{"compound": "ScTi2TaO8", "space_group": "I-4m2", "method": "DD-r²SCANH", "calculated direct gap E_g,dir [eV]": 4.932}
{"compound": "NiZr2Ge", "space_group": "P21/m", "method": "r2SCAN meta-GGA", "V/N [A^3/atom]": 17.9}